hexagonal BN, -1.5% biaxial strain in the (0001) plane by DFT-LDA -> total energy per atom referenced to zero strain 14.71 meV per atom, direction-averaged in-plane stress σip (positive for tension) -18.34 GPa
TiO2(B) [C2/m, monoclinic], -1% uniaxial strain along [010] by PET-OMat-S (machine-learned potential) -> total energy per atom referenced to zero strain 0.881 meV per atom, axial stress under uniaxial loading (tensile positive) -2.292 GPa
rhombohedral BiAlO3 [R3c, rhombohedral], -2.4% uniaxial strain along [0001] by PET-MAD-S 1.6 (machine-learned potential) -> total energy per atom referenced to zero strain 4.821 meV per atom, axial stress under uniaxial loading (tensile positive) -5.889 GPa
CaIn2Si2 [P4mm, tetragonal], +3% biaxial strain in the (001) plane, other dimensions held by MACE-MPA-0 (machine-learned potential) -> total energy per atom referenced to zero strain 9.324 meV per atom, direction-averaged in-plane stress σip (positive for tension) 1.637 GPa
BaSrTi2O6 [R3m], +1% biaxial strain in the (0001) plane by PBEsol+SOC -> total energy per atom referenced to zero strain 2.571 meV per atom, direction-averaged in-plane stress σip (positive for tension) 3.298 GPa
δ′-Ti2N, +2% biaxial strain in the (001) plane by PET-OMAD-S (machine-learned potential) -> total energy per atom referenced to zero strain 11.58 meV per atom, direction-averaged in-plane stress σip (positive for tension) 7.185 GPa
PtS2 [P-3m1, trigonal], +1.6% biaxial strain in the (0001) plane by DFT-LDA -> total energy per atom referenced to zero strain 6.832 meV per atom, direction-averaged in-plane stress σip (positive for tension) 4.309 GPa
MgZn3O4 [P-4m2, tetragonal], +4.5% uniaxial strain along [110], other dimensions held by rigid-ion Morse (force field) -> total energy per atom referenced to zero strain 11.65 meV per atom, axial stress under uniaxial loading (tensile positive) 6.928 GPa
BAs [P63/mmc, hexagonal], +1% biaxial strain in the (0001) plane, other dimensions held by rev-vdW-DF2 -> total energy per atom referenced to zero strain 4.767 meV per atom, direction-averaged in-plane stress σip (positive for tension) 4.131 GPa
FeCoNi [Imm2], -1% uniaxial strain along [100] by MACE-MPA-0 (machine-learned potential) -> total energy per atom referenced to zero strain 0.711 meV per atom, axial stress under uniaxial loading (tensile positive) -2.080 GPa
cubic Cs3Sb [Fm-3m, cubic], -2% uniaxial strain along [110] by PET-OMat-S (machine-learned potential) -> total energy per atom referenced to zero strain -0.047 meV per atom, axial stress under uniaxial loading (tensile positive) -0.066 GPa
Hf3Zr3Ti2O16 [C2], +1% biaxial strain in the (010) plane by SevenNet-l3i5 (machine-learned potential) -> total energy per atom referenced to zero strain 1.892 meV per atom, direction-averaged in-plane stress σip (positive for tension) 2.465 GPa
TiNbN2 [P4/mmm], +2% uniaxial strain along [100] by r²SCAN (remark: doubtful) -> total energy per atom referenced to zero strain 3.534 meV per atom
SiO2 [C2221], -4.5% biaxial strain in the (100) plane by MACE-MPA-0 (machine-learned potential) -> total energy per atom referenced to zero strain 19.11 meV per atom, direction-averaged in-plane stress σip (positive for tension) -4.507 GPa
In2GaN3 [Cm, monoclinic], +2.4% uniaxial strain along [001], other dimensions held by GGA-PBE -> total energy per atom referenced to zero strain 5.482 meV per atom, axial stress under uniaxial loading (tensile positive) 4.966 GPa
W2Mo2S7Se [Cm], +0.5% uniaxial strain along [001] by PBE+D3(BJ) -> total energy per atom referenced to zero strain 0.247 meV per atom, axial stress under uniaxial loading (tensile positive) 1.089 GPa
CoNiSi2 [Pmn21, orthorhombic], +2% biaxial strain in the (100) plane, other dimensions held by PET-OMat-S (machine-learned potential) -> total energy per atom referenced to zero strain 11.81 meV per atom, direction-averaged in-plane stress σip (positive for tension) 7.665 GPa
cubic BaTiO3 [Pm-3m, cubic], +2.4% biaxial strain in the (001) plane by CHGNet 0.3.0 (machine-learned potential) -> total energy per atom referenced to zero strain 11.97 meV per atom, direction-averaged in-plane stress σip (positive for tension) 5.864 GPa
NiPt [P2], -0.8% uniaxial strain along [001] by MEAM (force field) -> total energy per atom referenced to zero strain 0.572 meV per atom, axial stress under uniaxial loading (tensile positive) -1.752 GPa
wolframite-type ZnWO4, -0.75% uniaxial strain along [100] by MACE-MPA-0 (machine-learned potential) -> total energy per atom referenced to zero strain 0.286 meV per atom, axial stress under uniaxial loading (tensile positive) -1.048 GPa
Rb8SnGeS8 [F-43m], +1.5% uniaxial strain along [001] by MACE-MPA-0 (machine-learned potential) -> total energy per atom referenced to zero strain 0.388 meV per atom, axial stress under uniaxial loading (tensile positive) 0.227 GPa
beta-LiAl, -0.75% biaxial strain in the (001) plane by SevenNet-l3i5 (machine-learned potential) -> total energy per atom referenced to zero strain 0.308 meV per atom, direction-averaged in-plane stress σip (positive for tension) -0.411 GPa
Ba2H3NO6 [P-62m], +3.6% biaxial strain in the (0001) plane, other dimensions held by GGA-PBEsol -> total energy per atom referenced to zero strain 9.843 meV per atom, direction-averaged in-plane stress σip (positive for tension) 3.574 GPa
half-Heusler TaFeSb [F-43m, cubic], -1.5% uniaxial strain along [110] by CHGNet 0.3.0 (machine-learned potential) -> total energy per atom referenced to zero strain 0.231 meV per atom, axial stress under uniaxial loading (tensile positive) -0.257 GPa
SnSi7Ge8 [Pm, monoclinic], -1% biaxial strain in the (100) plane by GGA-PBEsol -> total energy per atom referenced to zero strain 2.327 meV per atom, direction-averaged in-plane stress σip (positive for tension) -1.628 GPa
MgMnCo2Ag2 [P21/m, monoclinic], -0.75% uniaxial strain along [001] by SevenNet-l3i5 (machine-learned potential) -> total energy per atom referenced to zero strain 0.327 meV per atom, axial stress under uniaxial loading (tensile positive) -0.884 GPa
NiFe [Cm], +2% biaxial strain in the (001) plane, other dimensions held by PET-OMat-S (machine-learned potential) -> total energy per atom referenced to zero strain 9.913 meV per atom, direction-averaged in-plane stress σip (positive for tension) 6.796 GPa
Ti4AlN3 [P63/mmc, hexagonal], +1.6% biaxial strain in the (0001) plane, other dimensions held by CHGNet 0.3.0 (machine-learned potential) -> total energy per atom referenced to zero strain 6.727 meV per atom, direction-averaged in-plane stress σip (positive for tension) 5.963 GPa
SnGe5N8 [Pm], -3.6% biaxial strain in the (001) plane, other dimensions held by GGA-PBEsol -> total energy per atom referenced to zero strain 36.57 meV per atom, direction-averaged in-plane stress σip (positive for tension) -12.84 GPa
InPtZn [Imma, orthorhombic], +2.4% uniaxial strain along [001], other dimensions held by PET-OMat-S (machine-learned potential) -> total energy per atom referenced to zero strain 5.387 meV per atom, axial stress under uniaxial loading (tensile positive) 3.685 GPa
Pb5SSe2Te2 [R3m, rhombohedral], +2.4% biaxial strain in the (0001) plane, other dimensions held by GFN1-xTB (tight binding) -> total energy per atom referenced to zero strain 18.14 meV per atom, direction-averaged in-plane stress σip (positive for tension) 4.225 GPa
WMoSe3Te [P3m1], -1.5% uniaxial strain along [1-100] by DFT-LDA -> total energy per atom referenced to zero strain 2.829 meV per atom, axial stress under uniaxial loading (tensile positive) -2.827 GPa